Calculated properties

crystal  space group  theory  remark  net spin moment [Bohr magnetons per atom]
ZrAsTe  Immm  DFT (r2SCAN)  -  0.0
NaTl2MoF6  Fm-3m  r2SCAN+U  the magnetic order is undecided  0.3
Bi3GaSe6  R3m  r2SCAN+rVV10  -  0.0
BaAu2S2  I4_1/amd  HSEsol  -  0.0
K4Fe(P3O9)2·4H2O  P-1  r2SCAN+U  the magnetic order is undecided  0.1
BaZrO3  Imma  r2SCAN+rVV10  -  0.0
ZrTiInN  P6_3mc  DFT (r2SCAN)  -  0.0
Sc5SiTe5  C2/m  r2SCAN+rVV10  -  0.0
Y2Au  Pnma  rev-vdW-DF2  -  0.0
ordered HfTe1.5S1.5  Pm  r2SCAN+rVV10  -  0.0
Ba3Ni2O6  I4/mmm  DFT (r2SCAN)  the magnetic order is undecided  0.0
Y3SiTe2  Immm  r2SCAN+rVV10  -  0.0
MgAu3  Pm-3m  DFT (r2SCAN)  -  0.0
ScTi2Al5  P4/mmm  DFT (r2SCAN)  -  0.0
CrSbO4  I41md  DFT (r2SCAN)  -  0.0
BaYCu10  Pmmm  DFT (r2SCAN)  -  0.0